Simulation summary

| formula | symmetry | system | functional | remark | result |
|---|---|---|---|---|---|
| Cu3Sn2Bi | P63/mmc | (10-10) surface, 10.9 Å film | HSE06 | doubtful: it includes the strain energy of another functional's geometry | surface energy 0.59 J/m2 |
| HfSnO<sub>4</sub> | Pmmm | neutral V<sub>Hf</sub> (site 2 of 2), 24-atom simulation cell, with respect to the elemental phases | optB86b-vdW | doubtful: it includes the strain energy of another functional's geometry | defect formation energy 18.07 eV |
| Zr2TiSe3Te3 | Cm | sheet, 2 layers | r2SCAN+D3(BJ)+SOC | - | density of states within about 0.2 eV of the Fermi level 0.215 states/eV per atom |
| Ru3NiAl6 | Amm2 | neutral Ru vacancy (next to 9 Al, 1 Ni and 4 Ru), 30-atom cell, from the pure elements | r2SCAN | - | defect formation energy 2.18 eV |
| (100) Hg<sub>3</sub>ZnSe<sub>4</sub> surface | I-42m | d<sub>slab</sub> = 6.0 Å | GAM | - | calculated smallest direct gap 1.078 eV |
| (11-20) Y<sub>2</sub>LuScO<sub>6</sub> surface | P-6m2 | d<sub>slab</sub> = 3.6 Å | HSEsol+SOC | - | ionization energy 6.34 eV |
| (110) BaCuMnSe<sub>3</sub> surface | Cmcm | d<sub>slab</sub> = 11.4 Å | r2SCAN | - | mean distance to the nearest neighbour 2.557 Å; distance between the film's outermost nuclei 10.81 Å; shortest distance between two atoms 2.297 Å |
| InSbSe | Pm | sheet, 2 ML | rVV10 | - | mean electron mass 0.28 m_e |
| Sr2Pd4Zn3Al | P-4m2 | neutral Zn vacancy (5-fold site), 30-atom cell | MGGAC | - | density of states within about 0.4 eV of the Fermi level 0.371 states/eV per atom |
| AlB<sub>2</sub> | P6/mmm | Au<sub>Al</sub>, 6.25% Au doping | PBEsol | - | density of states within about 0.4 eV of the Fermi level 0.141 states/eV per atom |
| Cd<sub>5</sub>S<sub>3</sub>Se<sub>2</sub> | Cm | Te<sub>S</sub> (site 1 of 2), 1-in-9 replacement | HSE06 | - | calculated widest gap near the Fermi level 1.659 eV; calculated gap between filled and empty levels 1.659 eV |
| Sn<sub>5</sub>Ge<sub>3</sub>Si<sub>6</sub> | P1 | neutral Sn<sub>Si</sub> (next to 2 Ge, 1 Si and 1 Sn), 28-atom simulation cell, with respect to the elemental phases | HSE06 | doubtful: it includes the strain energy of another functional's geometry | defect formation energy -0.03 eV |